Calculated properties

Compound	System	Theory	Result
gas-phase reaction HN(CH3)2 + Si(NH2)(OSiH3)3 → NH3 + Si(OSiH3)3(N(CH3)2)	second reactant: a molecular model of an amino group on oxide; surface modeled: silicon oxynitride	ωB97X-D3(BJ)	new H–N bond length in the first product 1.01 Å; Mayer bond index for the H-N bond formed in the first product 1.00; Si-N distance (new bond, second product) 1.69 Å; second-product Mayer bond order for the newly created Si–N bond 1.21; q_Hirshfeld(Si) at the reaction site in the second product 0.57 e
transition state of the gas-phase reaction Si(CH3)3(NHSi(CH3)3) + SiH3OH → Si(CH3)3(OSiH3) + Si(CH3)3(NH2)	singlet path; second reactant: a molecular model of a lone silanol, in its smallest model; surface modeled: silica	ωB97X-D3(BJ)	distance between the H and N atoms of the bond being made 1.07 Å; Mayer's bond order for the nascent hydrogen-nitrogen bond 0.76
the reactant complex of the gas-phase reaction CoCp(CO) + Si(NH2)(OSiH3)3 → CoH(NHSi(OSiH3)3)Cp(CO)	triplet; second reactant: a molecular model of an amino group on oxide; surface modeled: silicon oxynitride	ωB97X-D3(BJ)	H-N internuclear distance for the bond broken in going from reactants to products 1.01 Å; Mayer bond order (MBO) of the H–N bond cleaved during the reaction 0.91; Co-H internuclear distance for the bond formed in going from reactants to products 2.66 Å; Mayer bond order of the new Co–H bond made by the reaction 0.02; Co-N internuclear distance for the bond formed in going from reactants to products 2.21 Å; Mayer bond order of the new Co–N bond made by the reaction 0.31
product complex of the gas-phase silylation Ti(N(CH3)2)2Cl2 + SiH4 → Ti(N(CH3)2)(SiH3)Cl2 + HN(CH3)2	2S+1 = 1	ωB97X-D3(BJ)	H-N internuclear distance for the bond formed in going from reactants to products 1.02 Å; Mayer bond order of the new H–N bond made by the reaction 0.94
the reactant complex of the gas-phase reaction Mo(CO)5 + Si(NH2)(OSiH3)3 → MoH(NHSi(OSiH3)3)(CO)5	singlet; second reactant: a molecular model of an amino group on oxide; surface modeled: silicon oxynitride	ωB97X-D3(BJ)	H-N internuclear distance for the bond broken in going from reactants to products 1.01 Å; Mayer bond order (MBO) of the H–N bond cleaved during the reaction 0.91; Mo-H internuclear distance for the bond formed in going from reactants to products 2.83 Å; Mayer bond order of the new Mo–H bond made by the reaction 0.03; Mo-N internuclear distance for the bond formed in going from reactants to products 2.36 Å; Mayer bond order of the new Mo–N bond made by the reaction 0.34
WOF4 + NH3 → W(NH2)(OH)F4 (addition, gas phase)	-	ωB97X-D3(BJ)	r(H···N) in the product (cleaved bond) 3.74 Å; Mayer bond order of the broken H-N bond in the product 0.00; product W-N bond length (bond formed by the reaction) 1.93 Å; MBO of the newly formed W–N bond in the product 1.33; product H-O bond length (bond formed by the reaction) 0.97 Å; MBO of the newly formed H–O bond in the product 0.93
transition state of the gas-phase reaction Si(CH3)3(NHSi(CH3)3) + Si(NH2)(OSiH3)3 → Si(CH3)3(NHSi(OSiH3)3) + Si(CH3)3(NH2)	singlet path; second reactant: a molecular model of an amino group on oxide; surface modeled: silicon oxynitride	ωB97X-D3(BJ)	distance between the H and N atoms of the bond being made 1.06 Å; Mayer's bond order for the nascent hydrogen-nitrogen bond 0.79
reactant complex of the gas-phase reaction Mo(MeCp)(CO)(NO) + Si(NH2)4 → MoH(NHSi(NH2)3)(MeCp)(CO)(NO)	singlet; second reactant: a molecular model of an amino group; surface modeled: silicon nitride	ωB97X-D3(BJ)	H-N internuclear distance for the bond broken in going from reactants to products 1.02 Å; Mayer bond order (MBO) of the H–N bond cleaved during the reaction 0.91; Mo-H internuclear distance for the bond formed in going from reactants to products 2.74 Å; Mayer bond order of the new Mo–H bond made by the reaction 0.03; Mo-N internuclear distance for the bond formed in going from reactants to products 2.26 Å; Mayer bond order of the new Mo–N bond made by the reaction 0.44
reaction intermediate of SiH3N(CH3)2(g) + SiHCl3(g) → SiH3SiCl3(g) + HN(CH3)2(g)	on the singlet surface, old Si-N bond retained and new H-N bond formed, other reacting bonds absent	ωB97X-D3(BJ)	H-N internuclear distance for the bond formed in going from reactants to products 1.03 Å; Mayer bond order of the new H–N bond made by the reaction 0.86